Computed values

| Compound | Space group | System | Method | Formation energy [eV per atom] |
|---|---|---|---|---|
| LuSbI6 | C2, No. 5 | isolated sheet, 1-layer-thick film | r²SCAN+D3(BJ) | -1.2 |